{"compound": "2H-S2W(0001) surface", "method": "r²SCAN+rVV10", "specific surface energy [J m-2]": 0.19}